r2SCAN+rVV10 on rev-vdW-DF2 geometries run on bare Cu(100), ordered monolayer of the phosphonic acid C18H39O3P (R-PO(OH)2 → RPO3* + H2, R = octadecyl), 4.51 molecules per nm², 2 per cell (remark: not checked against measurements) finished: SAM formation energy per molecule vs the unfunctionalized surface and gas-phase precursor (negative if exothermic) = -2.85 eV, work function Φ of the uncoated substrate = 4.65 eV
BEEF-vdW on rev-vdW-DF2 geometries run on bare (001)-oriented monoclinic HfO₂ surface, ordered monolayer of the sulfonic acid C18H38O3S (R-SO3H → RSO3* + H*, R = octadecyl, H* on a surface anion), molecules packed at 3.79 per nm², 1 to a cell (remark: not checked against measurements) finished: SAM formation energy per molecule vs the unfunctionalized surface and gas-phase precursor (negative if exothermic) = -3.34 eV
r2SCAN+rVV10 on rev-vdW-DF2 geometries run on clean α-Al₂O₃(0001) surface, ordered monolayer of the amine C12H27N (R-NH2 → RNH2*, R = dodecyl), molecules packed at 3.41 per nm², 2 to a cell (remark: not checked against measurements) finished: SAM formation energy per molecule vs the unfunctionalized surface and gas-phase precursor (negative if exothermic) = -2.79 eV